First-principles data

## TlRhS2 (R-3m)
r²SCAN+rVV10 results
ΔH<sub>f</sub>: -0.53 eV per atom

## Na<sub>2</sub>BiNbO<sub>6</sub> (R3)
SCAN results
ΔH<sub>f</sub>: -1.93 eV per atom

## Hf3Sb2N2 (R-3m)
r2SCAN results
ΔH<sub>f</sub>: -1.16 eV per atom

## Lu<sub>2</sub>Hf<sub>3</sub>ZrC<sub>3</sub>N<sub>3</sub> (Pmma)
r2SCAN results
ΔH<sub>f</sub>: -1.55 eV per atom

## K2TaNbO4 (Pmma)
r²SCAN+rVV10 results
ΔH<sub>f</sub>: -2.38 eV per atom

## Ni<sub>5</sub>SnO<sub>8</sub> (Cmmm)
r²SCAN+U results
ΔH<sub>f</sub>: -1.23 eV per atom

## Ba7LaMnNb15O48 (P1)
r2SCAN results
ΔH<sub>f</sub>: -3.08 eV per atom

## CuBi<sub>2</sub>Sb<sub>2</sub> (R-3m)
r²SCAN+D4 results
ΔH<sub>f</sub>: 0.13 eV per atom

## TaO(AsO4) (C2/c)
r2SCAN results
ΔH<sub>f</sub>: -2.21 eV per atom

## Sr<sub>8</sub>Bi<sub>3</sub>SbTe<sub>2</sub> (C2)
r²SCAN+rVV10 results
ΔH<sub>f</sub>: -1.43 eV per atom

## BaPb<sub>2</sub>Ti<sub>2</sub>O<sub>7</sub> (Imm2)
r2SCAN results
ΔH<sub>f</sub>: -2.65 eV per atom

## PbV2O7 (P63/m)
r²SCAN+U results
ΔH<sub>f</sub>: -1.93 eV per atom

## Li2Mg2W2O9 (P3c1)
r2SCAN results
ΔH<sub>f</sub>: -2.58 eV per atom

## Lu12AgTa3O28 (P2)
r²SCANh results
ΔH<sub>f</sub>: -3.39 eV per atom

## ScHfCuAl3 (P-3m1)
r2SCAN results
ΔH<sub>f</sub>: -0.50 eV per atom

## Pt<sub>3</sub>In (I4/mmm), spin-restricted
r2SCAN results
ΔH<sub>f</sub>: -0.36 eV per atom

## Pt3Si (Pnma)
r2SCAN results
ΔH<sub>f</sub>: -0.53 eV per atom
experimental value: Pt3Si (phase not stated): formation enthalpy -211 kJ/mol (298 K)

## Mg<sub>3</sub>In<sub>28</sub>CrN<sub>32</sub> (P1)
r2SCAN results
ΔH<sub>f</sub>: -0.16 eV per atom

## AuHg<sub>2</sub>Sn (Cmce)
r²SCAN+rVV10 results
ΔH<sub>f</sub>: 0.04 eV per atom

## AlCrS<sub>3</sub> (P3m1)
r²SCAN+rVV10 results
ΔH<sub>f</sub>: -1.13 eV per atom

## Er<sub>3</sub>Zn<sub>4</sub>Si<sub>4</sub> (Fmm2)
r2SCAN results
ΔH<sub>f</sub>: -0.52 eV per atom

## Ti<sub>2</sub>CuHg (P4/nmm)
r2SCAN results
ΔH<sub>f</sub>: -0.10 eV per atom

## PtSc2S4 (P-1)
r2SCAN results
ΔH<sub>f</sub>: -1.56 eV per atom

## UPt6Ga (Cmmm)
r2SCAN results
ΔH<sub>f</sub>: -0.64 eV per atom